DFT results

Compound	System	Method	Remark	Result
beta-ZrF₄ (100)	ligand transfer F* + AlCl(CH3)2 → CH3* + AlFCl(CH3), which hands CH3 to a top Zr atom (originally bonded to 6 F), 1.54 nm² cell	RPBE//r2SCAN+rVV10	not checked against measurements	initial-state adsorption energy E_ads (negative values indicate binding) -0.39 eV; E_rxn, isolated reactants to isolated products 0.61 eV; reaction energy before product desorption, relative to the separated reactants -0.04 eV; desorption energy of the product molecule 0.66 eV
α-cristobalite SiO2(101) with 4.9 Si-H per nm²	etch step (*O)3SiH + HF(g) → (*O)2SiHF + *OH (HF breaking the Si-O back bond), 1.63 nm² cell	HSE06-D3(BJ)//r2SCAN+rVV10 with a ωB97M-V cluster correction	not checked against measurements	binding energy of the reactant to the surface (negative if bound) -0.27 eV; ΔE (separated reactants → product) 0.09 eV
Si(100)-(2×1):H with one H on each dimer atom	etch step (*Si)2(*SiH)Si(OH) + H2O(g) → (*Si)2Si(OH)2 + *SiH2 (H2O breaking the Si-Si dimer bond), 1.18 nm² cell	rev-vdW-DF2//r2SCAN+rVV10	not checked against measurements	initial-state adsorption energy E_ads (negative values indicate binding) -0.41 eV; ΔE_rxn (separated reactants → product) -0.99 eV
fluorinated β-Ga₂O₃(010) with 11.6×10¹⁴ F/cm²	ligand transfer F* + Al(C2H5)3 → C2H5* + AlF(C2H5)2, which hands C2H5 to a top Ga atom (originally bonded to 3 F and 2 O), 1.37 nm² cell	rev-vdW-DF2//r2SCAN+rVV10	not checked against measurements; a ligand has nearly transferred in the adsorbed state; the surface is metastable, as it has a lower form	initial-state adsorption energy E_ads (negative values indicate binding) -2.43 eV
bare Re(0001) facet	reaction MoCl5 → MoCl4* + Cl* (dissociative adsorption), 1.05 nm² cell	rev-vdW-DF2//r2SCAN+rVV10	not checked against measurements	binding energy before reaction (negative if bound) -4.91 eV; reaction energy ΔE, separated reactants → product -4.97 eV; reaction energy at the most stable site found, from separated reactants to product -5.70 eV
adsorbate-free In₂O₃(111) (bixbyite)	ligand transfer O* + TiF4 → O-TiF3* + F*, which hands F to a top In atom (originally bonded to 5 O), 1.78 nm² cell	RPBE//r2SCAN+rVV10	not checked against measurements	initial-state adsorption energy E_ads (negative values indicate binding) -0.52 eV
Ge(100)-(2×1) with each dimer carrying OH on one atom and H on the other, OH always on the same side of the row	reaction O-H* + ZrCl4 → O-ZrCl3* + HCl (first ligand exchange), 1.28 nm² cell	rev-vdW-DF2//r2SCAN+rVV10	not checked against measurements	binding energy before reaction (negative if bound) -1.40 eV; energy of reaction between isolated reactants and isolated products -0.59 eV; reaction energy ΔE, separated reactants → adsorbed products (before desorption) -0.70 eV; desorption energy E_des (gaseous product) 0.12 eV
otherwise H-terminated 4H-SiC(0001) with bilayer steps	reaction Al(CH3)3(g) → Al(CH3)2* + CH3* (dissociative adsorption) at two neighbouring atoms of a step's edge (bare C and bare C), 2.62 nm² cell	HSE06-D3(BJ)//r2SCAN+rVV10	not checked against measurements	binding energy before reaction (negative if bound) -0.62 eV; reaction energy ΔE, separated reactants → product -3.68 eV
H/GaN(0001), with the reaction site excluded from the H coverage	reaction NH3(g) + Cl* → NH2* + HCl(g) (exchange with a surface group; the molecule's H atom bonds to the surface group's Cl atom, and the rest of the molecule stays on the surface) at a surface Ga atom, H on three top atoms in four, a neighbouring Ga bears H, 1.05 nm² cell	HSE06-D3(BJ)//r2SCAN+rVV10	not checked against measurements	binding energy before reaction (negative if bound) -2.17 eV; energy of reaction between isolated reactants and isolated products 0.77 eV
clean Si₀.₅Ge₀.₅(001)-(2×1) strained to Si (−2.0%)	reaction SiH2Cl2(g) → SiHCl2* + H* (dissociative adsorption) at the two atoms of one dimer (bare Si and bare Si), 2.36 nm² cell	rev-vdW-DF2//r2SCAN+rVV10	not checked against measurements; one random arrangement of the alloy	binding energy before reaction (negative if bound) -0.44 eV; reaction energy ΔE, separated reactants → product -2.06 eV
H-covered Ge(001)-2×1	reaction PH3(g) + H* → PH2* + H2(g) (exchange with a surface group; the two bonds swap partners) at a surface Sn atom next to Ge, 2.56 nm² cell	RPBE//r2SCAN+rVV10	not checked against measurements	binding energy before reaction (negative if bound) 0.11 eV; energy of reaction between isolated reactants and isolated products -0.29 eV; reaction energy ΔE, separated reactants → adsorbed products (before desorption) -0.24 eV; desorption energy E_des (gaseous product) -0.05 eV
hydroxylated monoclinic HfO2(-111), with 2.3 terminal OH and 2.3 bridging OH per nm²	reaction O-H* + AlMe2Cl → O-AlMeCl* + CH4 (first ligand exchange), 1.31 nm² cell	r2SCAN+rVV10	not checked against measurements	initial-state adsorption energy ΔE_ads (negative if energetically favourable) -2.66 eV; E(separated products) − E(separated reactants) -3.52 eV; E(separated products) − E(separated reactants) at the best site found -3.73 eV; ΔE (separated reactants → adsorbed products, before desorption) -3.65 eV; desorption energy of the gaseous byproduct 0.12 eV
InP(001) 2×2 surface under H coverage	reaction In(CH3)3(g) + H* → In(CH3)2* + CH4(g) (exchange with a surface group; the molecule's C atom bonds to the surface group's H atom, and the rest of the molecule stays on the surface) at a surface P atom, one H on each dimer, 1.39 nm² cell	RPBE//r2SCAN+rVV10	not checked against measurements	binding energy before reaction (negative if bound) 0.01 eV; energy of reaction between isolated reactants and isolated products -1.08 eV; reaction energy ΔE, separated reactants → adsorbed products (before desorption) -0.57 eV
β-Si₃N₄(101̄0) surface with 4.5 NH₂/nm² and 4.5 NH/nm²	reaction NH2* + HCOOH → O2CH* + NH3 (surface group's replacement), 1.32 nm² cell	ωB97M-V//r2SCAN+rVV10 with a CCSD(T) cluster correction	not checked against measurements	binding energy before reaction (negative if bound) -0.79 eV; energy of reaction between isolated reactants and isolated products -0.60 eV; reaction energy ΔE, separated reactants → adsorbed products (before desorption) -0.96 eV; desorption energy E_des (gaseous product) 0.36 eV
OH-terminated α-Al₂O₃(0001) with a bridging-OH coverage of 15.3 per nm²	reaction O-H* + Si2Cl6 → O-Si(SiCl3)Cl2* + HCl (first ligand exchange; SiCl3 = trichlorosilyl), 1.37 nm² cell	rev-vdW-DF2//r2SCAN+rVV10	not checked against measurements; that state lies past the path's highest saddle	binding energy before reaction (negative if bound) -0.52 eV
amorphous InGaZnO₄ slab with an areal density of 6.9 OH per nm²	etch step HF(g) → F (on 1 Ga) + H (on 1 O) (HF splitting its H-F bond, starting over Ga and O), 1.16 nm² cell	rev-vdW-DF2//r2SCAN+rVV10	not checked against measurements; one patch of a glass that a learned potential made; the surface is metastable, as it has a lower form	initial-state adsorption energy E_ads (negative values indicate binding) -0.77 eV; ΔE_rxn (separated reactants → product) -0.76 eV
2×1-reconstructed Si(001), otherwise H-terminated	reaction Ge2H6(g) → GeH3* + GeH3* (dissociative adsorption; GeH3 goes to the Si atom and GeH3 to the As atom) at the two atoms of one dimer (bare Si and bare As), 2.36 nm² cell	rev-vdW-DF2//r2SCAN+rVV10	not checked against measurements	binding energy before reaction (negative if bound) -0.41 eV; reaction energy ΔE, separated reactants → product -0.54 eV
clean w-ZnO(101̄0)	ligand transfer O* + CCl4 → O-CCl3* + Cl*, which hands Cl to a top Zn atom (originally bonded to 3 O), 1.34 nm² cell	rev-vdW-DF2//r2SCAN+rVV10	not checked against measurements	initial-state adsorption energy E_ads (negative values indicate binding) -0.65 eV
AlAs(110) clean surface	reaction AsH3(g) → AsH2* + H* (dissociative adsorption; AsH2 goes to the Al atom and H to the As atom) at two bonded surface atoms (bare Al and bare As), 1.36 nm² cell	RPBE//r2SCAN+rVV10	not checked against measurements	binding energy before reaction (negative if bound) -0.23 eV; reaction energy ΔE, separated reactants → product 0.26 eV; reaction energy at the most stable site found, from separated reactants to product -0.28 eV